At the DFT (r2SCAN) level, Ti₃AlCrN₅ (Cm) shows a density of electronic states g(E) within roughly 0.4 eV on either side of the Fermi level of 0.334 states/eV per atom, a DOS spin polarization near E_F of -5.30 %, a maximum local spin moment of 2.062 μB and an enthalpy of mixing ΔH_mix from the C2/m end members Ti₃Cr₂N₅ and Ti₃Al₂N₅ of 2.339 meV per atom.
At the DFT-PBEsol level, As at the Se position (AsSe) in Mg₂CdSe₂S (Cmc2₁) (doped with 8.33% arsenic) shows a net spin magnetic moment per cell of 0.997 μB and a maximum local spin moment of 0.289 μB.
At the DFT-PBE level, the (010) surface plane of Na₃ScCl₆ (P2₁/c) (7.2 Å slab) shows an ionization energy of 7.03 eV.
At the DFT-PBEsol level, B at the C position (BC) (site 2 of 6) in HfSi₅C₆ (Pm) (1 out of 12) (remark: doubtful) shows a net spin magnetic moment per cell of 0.285 μB and a maximum local spin moment of 0.051 μB.
According to PET-OMat-S+D3(BJ) (machine-learned potential), a sheet of As4S3Se3 (Cm) (3 layers) has a cleaving energy of 0.49 J/m^2.
According to PET-OMat-S (machine-learned potential), Pb₆SSe₂Te₃ (C2/m) has an enthalpy of formation of -0.48 eV per atom.
According to DFT-PBEsol, the (111) surface of CaCl2 (Fm-3m) (3.8 Å film) has an ionization energy of 7.34 eV.
At the PET-OMat-S (machine-learned potential) level, the (100) surface plane of PdNiSi₂ (Pmn2₁) (6.8 Å slab) shows a surface energy per unit area of 1.35 J/m^2.